DFT results

InAs/In₀.₆₂₅Al₀.₃₇₅As₀.₆₂₅Sb₀.₃₇₅ interface on a (001) GaSb substrate
functional: HSE06 with spin–orbit coupling
conduction-band offset (In₀.₆₂₅Al₀.₃₇₅As₀.₆₂₅Sb₀.₃₇₅ minus InAs): 0.633 eV
valence-band offset (InAs minus In₀.₆₂₅Al₀.₃₇₅As₀.₆₂₅Sb₀.₃₇₅): -0.120 eV
theoretical bandgap of InAs: 0.263 eV
theoretical bandgap of In₀.₆₂₅Al₀.₃₇₅As₀.₆₂₅Sb₀.₃₇₅: 0.775 eV

In0.3125Al0.625Ga0.0625As/GaAs0.1875Sb0.8125 on InP(110)
functional: HSE06 with spin–orbit coupling
conduction-band offset (GaAs₀.₁₈₇₅Sb₀.₈₁₂₅ minus In₀.₃₁₂₅Al₀.₆₂₅Ga₀.₀₆₂₅As): 0.135 eV
valence-band offset (In₀.₃₁₂₅Al₀.₆₂₅Ga₀.₀₆₂₅As minus GaAs₀.₁₈₇₅Sb₀.₈₁₂₅): -1.021 eV
theoretical bandgap of In₀.₃₁₂₅Al₀.₆₂₅Ga₀.₀₆₂₅As: 1.511 eV
theoretical bandgap of GaAs₀.₁₈₇₅Sb₀.₈₁₂₅: 0.625 eV

Ge/Al₀.₈₇₅Ga₀.₁₂₅As₀.₆₈₇₅P₀.₃₁₂₅ interface on a (110) Ge substrate
functional: HSE06 with spin–orbit coupling
remark: this method failed a lab check: barrier for electrons
conduction-band offset (Al₀.₈₇₅Ga₀.₁₂₅As₀.₆₈₇₅P₀.₃₁₂₅ minus Ge): -0.017 eV

In₀.₄₃₇₅Ga₀.₅₆₂₅As₀.₅P₀.₅/In₀.₁₈₇₅Al₀.₃₁₂₅Ga₀.₅As interface on a (001) InP substrate
functional: HSE06 with spin–orbit coupling
conduction-band offset (In₀.₁₈₇₅Al₀.₃₁₂₅Ga₀.₅As minus In₀.₄₃₇₅Ga₀.₅₆₂₅As₀.₅P₀.₅): 0.195 eV
valence-band offset (In₀.₄₃₇₅Ga₀.₅₆₂₅As₀.₅P₀.₅ minus In₀.₁₈₇₅Al₀.₃₁₂₅Ga₀.₅As): -0.033 eV
theoretical bandgap of In₀.₄₃₇₅Ga₀.₅₆₂₅As₀.₅P₀.₅: 0.983 eV
theoretical bandgap of In₀.₁₈₇₅Al₀.₃₁₂₅Ga₀.₅As: 1.145 eV

GaAs/GaP0.5625Sb0.4375 on GaAs(001)
functional: HSE06 with spin–orbit coupling
conduction-band offset (GaP₀.₅₆₂₅Sb₀.₄₃₇₅ minus GaAs): 0.356 eV
valence-band offset (GaAs minus GaP₀.₅₆₂₅Sb₀.₄₃₇₅): -0.317 eV
theoretical bandgap of GaAs: 1.304 eV
theoretical bandgap of GaP₀.₅₆₂₅Sb₀.₄₃₇₅: 1.343 eV

GaAs0.4375Sb0.5625/In0.4375Ga0.5625As on InP(001)
functional: HSE06 with spin–orbit coupling
conduction-band offset (In₀.₄₃₇₅Ga₀.₅₆₂₅As minus GaAs₀.₄₃₇₅Sb₀.₅₆₂₅): -0.482 eV
valence-band offset (GaAs₀.₄₃₇₅Sb₀.₅₆₂₅ minus In₀.₄₃₇₅Ga₀.₅₆₂₅As): 0.417 eV
theoretical bandgap of GaAs₀.₄₃₇₅Sb₀.₅₆₂₅: 0.693 eV
theoretical bandgap of In₀.₄₃₇₅Ga₀.₅₆₂₅As: 0.627 eV

ZnSe/Ge interface on a (110) ZnS₀.₆₂₅Te₀.₃₇₅ substrate
functional: HSE06 with spin–orbit coupling
remark: this method failed a lab check: barrier for electrons
conduction-band offset (Ge minus ZnSe): -0.069 eV
observed: the interface of Ge with ZnSe: conduction band offset = 0.51 eV (in size, average value, amorphous and crystalline Ge, photoemission)

β-Al₁.₂₅In₀.₂₅Ga₀.₅O₃/β-(InₓGa₁₋ₓ)₂O₃ (x = 0.125) interface on a (−201) β-AlIn₀.₂₅Ga₀.₇₅O₃ substrate
functional: a dielectric-dependent hybrid with spin–orbit coupling
conduction-band offset (β-In₀.₂₅Ga₁.₇₅O₃ minus β-Al₁.₂₅In₀.₂₅Ga₀.₅O₃): -0.797 eV
theoretical bandgap of β-Al₁.₂₅In₀.₂₅Ga₀.₅O₃: 5.983 eV
theoretical bandgap of β-In₀.₂₅Ga₁.₇₅O₃: 4.899 eV